Calculated properties

Compound, Symmetry, Case, Method, Remark, Result
W6MoSn, "Pm-3, #200", -, DFT-r2SCAN, -, total EPC strength λ 0.540; conduction-electron mean free path at room temperature 4.547 nm
K2LiScI6, I4/m, -, DFT-r2SCAN, -, atomic volume 38 A^3/atom
Cs3AgO, "P63/mmc, #194", -, DFT-PBEsol, -, G_Hill 3.89 GPa; VRH-averaged elastic modulus E 10.00 GPa; single-crystal elastic constant C11 14.74 GPa; single-crystal elastic constant C12 4.24 GPa; single-crystal elastic constant C13 1.66 GPa; single-crystal elastic constant C33 26.25 GPa
Y5B, C2/m, -, DFT-HSE06, doubtful: it relaxed to a cell whose proportions differ from the given one's by over 8%, atomic volume 30 A^3/atom
CuAl6Ge2, "P-62m, #189", -, DFT-PBEsol, -, atomic volume 16 A^3/atom
Au3AsTe4, "I-42m, #121", -, DFT-r2SCAN, without LO-TO splitting, ω_max(Γ) 170 1/cm
BeHg2Zn2Se5, I-4m2, -2.4% uniaxial strain along [100], N12-SX, -, calculated E_gap 1.3 eV
AgCd2GaS4, "I-42m, #121", -, DFT-r2SCAN, without LO-TO splitting, ω_max(Γ) 338 1/cm
NaLiCdO2, P3m1, -, DD-RSH-CAM, -, calculated smallest valence-to-conduction band gap at the same k-point 3.455 eV
CsLiCu2Br4, "I222, #23", "ε_[100] = -0.5%, uniaxial", DFT (LDA), -, calculated E_gap 2.2 eV
B5P2AsBiSb, "P1, #1", -, DFT-PBEsol, -, εs 12
LaAlSeS, "Pm, #6", -, PET-OMat-S+D3(BJ) (machine-learned potential), -, max. Γ phonon freq. (computed cell) 337.1 1/cm; formation energy referenced to the Pm phases of LaAlSe2 and LaAlS2 37.34 meV per atom